First-principles data

- RuPd12Pt3 in P4/mmm: r2SCAN meta-GGA mean Ru Bader volume 14.4 Å³, mean Pd Bader volume 14.5 Å³, mean Pt Bader volume 17.0 Å³
- Sc3Co2Si3 in Cmcm: r2SCAN meta-GGA mean Sc Bader volume 11.0 Å³, mean Co Bader volume 15.9 Å³, mean Si Bader volume 19.9 Å³
- La2YSi2 in P4/mbm: r2SCAN meta-GGA mean La Bader volume 24.2 Å³, mean Y Bader volume 23.5 Å³, mean Si Bader volume 33.1 Å³
- K4CuZn3F12 in I4/mmm: r2SCAN+U mean K Bader volume 17.6 Å³, mean Cu Bader volume 8.5 Å³, mean Zn Bader volume 8.3 Å³, mean F Bader volume 13.4 Å³
- In2AlF5 in Cmcm: r2SCAN+rVV10 mean In Bader volume 29.5 Å³, mean Al Bader volume 3.0 Å³, mean F Bader volume 14.6 Å³
- BaLa2CrN4 in Cmcm: r2SCAN meta-GGA mean Ba Bader volume 25.8 Å³, mean La Bader volume 19.7 Å³, mean Cr Bader volume 9.3 Å³, mean N Bader volume 16.6 Å³
- Zr9V4S in Cmcm: r2SCAN meta-GGA mean Zr Bader volume 20.6 Å³, mean V Bader volume 17.9 Å³, mean S Bader volume 21.6 Å³
- Sc5Ni4Pd in P4/mmm: r2SCAN meta-GGA mean Sc Bader volume 10.9 Å³, mean Ni Bader volume 20.6 Å³, mean Pd Bader volume 23.8 Å³
- CsAmS2 in R-3m: r2SCAN+rVV10 mean Cs Bader volume 36.4 Å³, mean Am Bader volume 20.6 Å³, mean S Bader volume 31.6 Å³
- LaPt2GaGe in P4/nmm: r2SCAN meta-GGA mean La Bader volume 21.0 Å³, mean Pt Bader volume 23.4 Å³, mean Ga Bader volume 14.3 Å³, mean Ge Bader volume 15.3 Å³
- BaPdAuGaSn in P4/nmm: r2SCAN meta-GGA mean Ba Bader volume 25.5 Å³, mean Pd Bader volume 22.7 Å³, mean Au Bader volume 28.3 Å³, mean Ga Bader volume 16.7 Å³, mean Sn Bader volume 24.7 Å³
- HfGeSe6 in C2/m: r2SCAN+rVV10 mean Hf Bader volume 12.6 Å³, mean Ge Bader volume 17.9 Å³, mean Se Bader volume 27.9 Å³
- Ga4Sn in C2/m: r2SCAN meta-GGA mean Ga Bader volume 19.9 Å³, mean Sn Bader volume 26.6 Å³
- Ta2Nb5Cr in Pbam: r2SCAN meta-GGA mean Ta Bader volume 19.1 Å³, mean Nb Bader volume 17.4 Å³, mean Cr Bader volume 15.6 Å³
- CaRh2O4 in Pnma: r2SCAN meta-GGA mean Ca Bader volume 10.7 Å³, mean Rh Bader volume 11.9 Å³, mean O Bader volume 10.3 Å³
- Cs2Pu2Cl7 in Cmmm: r2SCAN+U mean Cs Bader volume 38.7 Å³, mean Pu Bader volume 22.6 Å³, mean Cl Bader volume 33.7 Å³